When CH3NH3SnBr3 in Pm, No. 6 is calculated with r²SCAN+rVV10, the formation energy from the elements is -0.5 eV/atom.